Computed values

When free holes in LiClO4 in Pnma, orthorhombic is calculated with HSE06 + SOC, the Seebeck coefficient at 300 K (doping 1e+18 per cm³) is 714 μV/K, the Seebeck coefficient at 300 K (doping 1e+19 per cm³) is 516 μV/K, the Seebeck coefficient at 300 K (doping 1e+20 per cm³) is 320 μV/K and the Seebeck coefficient at 300 K (doping 1e+21 per cm³) is 137 μV/K.
When free holes in Ag2CdSnTe2Se2 in Fmm2, orthorhombic is calculated with r²SCAN + SOC (remark: The undoped crystal's own electrons and holes change the coefficient by 10 μV/K or more up to 10¹⁹ per cm³ at 300 K, up to 10²⁰ at 600 K and up to 10²⁰ at 900 K, and the second set's often at heavier doping and lower temperature too. Those values, of which some even have their sign reversed, hang on the gap, and on giving electrons and holes the same relaxation time. r2SCAN usually makes a gap too narrow. HSE06 gives these bands a gap of 0.35 eV), the Seebeck coefficient at 300 K (doping 1e+18 per cm³) is 24 μV/K, the Seebeck coefficient at 300 K (doping 1e+19 per cm³) is 193 μV/K, the Seebeck coefficient at 300 K (doping 1e+20 per cm³) is 116 μV/K and the Seebeck coefficient at 300 K (doping 1e+21 per cm³) is 53 μV/K.
We ran r²SCAN + SOC on free carriers (electrons) in LaZr2F11 in Ibam, orthorhombic and found that its Seebeck coefficient at 300 K (doping 1e+18 per cm³) is -691 μV/K, its Seebeck coefficient at 300 K (doping 1e+19 per cm³) is -493 μV/K, its Seebeck coefficient at 300 K (doping 1e+20 per cm³) is -295 μV/K and its Seebeck coefficient at 300 K (doping 1e+21 per cm³) is -107 μV/K.
When free carriers (electrons) in TeO2 in P-1, triclinic is calculated with HSE06 + SOC, the Seebeck coefficient at 300 K (doping 1e+18 per cm³) is -537 μV/K, the Seebeck coefficient at 300 K (doping 1e+19 per cm³) is -342 μV/K, the Seebeck coefficient at 300 K (doping 1e+20 per cm³) is -171 μV/K and the Seebeck coefficient at 300 K (doping 1e+21 per cm³) is -71 μV/K.